First-principles data

compound	symmetry	method	remark	top zone-centre optical mode [1/cm]
SrAuSb	P-6m2	GGA-PBEsol	without LO-TO splitting	158